Calculated properties

compound, method, remark, electron barrier [eV], hole barrier [eV]
LaNi3 on 4H-SiC(000-1), r2SCAN with HSE06 band edges, this method failed its lab check, 1.60, 1.53
niobium contact on cadmium selenide (101̄0), r2SCAN with HSE06 band edges, this method failed a lab check: a barrier's change between two contacts on one III–V crystal; this method failed a lab check: a barrier's change between two nitrides or other such compounds on Si or Ge, -0.36, 1.78